DFT results

At the r²SCAN level, AsNa (P21/c, #14) shows a density of 3.47 g/cm³, an energy above competing phases of -27 meV/atom and a cohesive energy of 2.49 eV/atom.

According to r²SCAN+rVV10, AuBa4HgSb2 (P4/mmm, #123) has a volume of 35.3 Å³ per atom.

According to r²SCAN, InRuY2 (P4/mmm, #123) has a plasma energy in r2SCAN of 4.37 eV, a resistivity at 300 K of a square wire 8 nm wide in r2SCAN of 20.7 μΩ cm, a phonon-limited resistivity at 77 K by Ziman's formula in r2SCAN of 3.92 μΩ cm, a rise of the phonon-limited resistivity with temperature at 300 K in r2SCAN of 0.35 % per K, a Drude lifetime of the electrons at 300 K in r2SCAN of 13.3 fs and a ratio of the highest to the lowest resistivity by direction in r2SCAN of 2.01.

According to r²SCAN, Al2HgO4 (Fd-3m, #227) has a hole mass in the heaviest direction of 1.16 mₑ, a holes' distance to the next band at their edge of 0.00 eV, an electrons' least distance to the next band, among the states near their edge of 2.92 eV and a holes' least distance to the next band, among the states near their edge of 0.00 eV.

At the r²SCAN, for one domain at 0 K level, Bi2ScInO6 (R3) shows a size of the longitudinal piezoelectric coefficient d along c of 15.2 pC/N.

At the r²SCAN+rVV10 level, BaO3Po (Pnma, #62) shows a calculated least direct gap of 0.13 eV.

At the r²SCAN level, SrS3O10 (P1) shows an electronic permittivity of 2.33.

At the HSE06 level, ClTl (Cmcm, #63) shows a calculated band gap of 3.05 eV. Experiment gives ClTl (cubic, Pm-3m) a band gap of 3.2 eV.

According to HSE06, CeF6K2 (P-62m, #189) has a calculated band gap of 4.44 eV.

According to r²SCAN, NiP4 (Pc, #7) has a calculated least direct gap of 0.52 eV.

According to PBEsol, CsHO4W (P21/c, #14) has an energy of formation of -1.98 eV per atom.

At the HSE06 level, CCa2F2N2 (C2/m, #12) shows a calculated band gap of 5.13 eV.